Calculated properties

According to PET-OMAD-S (machine-learned potential), TaZnGa2 (P4/mmm) has a bulk modulus B of 124 GPa. According to HSE06, tetragonal Ru3ZnGa2 (P4/mmm) has a bulk modulus B of 213 GPa. At the MACE-MPA-0 (machine-learned potential) level, tetragonal Ta5Ru3 (P4/mmm) (remark: doubtful: the cell is unstable against strain in DFT) shows a bulk modulus B of 260 GPa. According to PET-OMat-S (machine-learned potential), tetragonal Fe6InSi (P4/mmm) has a bulk modulus B of 132 GPa. According to PBEsol, rhombohedral Ta2Nb5 (R-3m) has a bulk modulus B of 189 GPa. At the PET-MAD-S 1.6 (machine-learned potential) level, B3N2P (Imm2) shows a bulk modulus B of 256 GPa. At the r²SCAN level, rock salt BaO (Fm-3m) shows a bulk modulus B of 76 GPa. In the lab, it shows a bulk modulus of 75.4 GPa (rock salt, 298 K, adiabatic, Hill average of single-crystal constants, ultrasonic pulse). At the HSE06 level, cubic Ti3TaO (Pm-3m) shows a bulk modulus B of 190 GPa. According to PBEsol, hexagonal Ru5Cu (P-6m2) has a bulk modulus B of 298 GPa. At the PBEsol level, cubic Sc3GaO (Pm-3m) shows a bulk modulus B of 114 GPa. At the PBEsol level, orthorhombic HfPd3Au2 (Cmmm) shows a bulk modulus B of 190 GPa. At the PBEsol level, BaLaMg2 (P4/mmm) shows a bulk modulus B of 26 GPa. At the PET-OMAD-S (machine-learned potential) level, tetragonal CdSiSb2 (I-42d) shows a bulk modulus B of 49 GPa. According to PBEsol, RuNiGaSi (Pmmm) has a bulk modulus B of 216 GPa. According to PET-OMAD-S (machine-learned potential), Ta4As5P3 (P1) has a bulk modulus B of 145 GPa. At the PBEsol level, tetragonal Pb3ZrTi2O9 (P4mm) (remark: doubtful: it relaxed to a cell whose proportions differ from the given one's by over 8%) shows a bulk modulus B of 103 GPa. According to HSE06, HfTi2N (Cmmm) has a bulk modulus B of 166 GPa. At the PBE0 level, VInF3 (Pm-3m) shows a bulk modulus B of 74 GPa. According to PET-OMat-S (machine-learned potential), tetragonal SrAuIn2Ge (I4mm) has a bulk modulus B of 52 GPa. According to PBEsol, cubic LiNbOsPb (F-43m) has a bulk modulus B of 167 GPa. According to LDA, orthorhombic Rb2TlI3 (Immm) has a bulk modulus B of 17 GPa. At the PBEsol level, orthorhombic TiCoSi (Pnma) shows a bulk modulus B of 197 GPa. At the PET-OMat-S (machine-learned potential) level, perovskite LiNiH3 shows a bulk modulus B of 95 GPa. At the PBEsol level, Fr2CuAgS4 (Amm2) shows a bulk modulus B of 17 GPa. At the HSE06+D3(BJ) level, triclinic Al4SeS3H4 (P1) shows a bulk modulus B of 19 GPa. According to MACE-MPA-0 (machine-learned potential), cubic Ni7Ag (Fm-3m) has a bulk modulus B of 186 GPa. At the PBEsol level, orthorhombic Ta6AgAu3 (Amm2) shows a bulk modulus B of 209 GPa. At the MACE-MPA-0 (machine-learned potential) level, Ta4AlC2As (P-6m2) shows a bulk modulus B of 219 GPa. At the PBEsol level, tetragonal Sc2CoIn (P4/mmm) shows a bulk modulus B of 83 GPa. At the PBEsol level, orthorhombic AgSc2In (Pmmm) shows a bulk modulus B of 83 GPa. At the PBEsol level, trigonal CdGeTeO6 (P312) shows a bulk modulus B of 130 GPa. At the PBEsol level, monoclinic VZn (P2_1/m) shows a bulk modulus B of 155 GPa.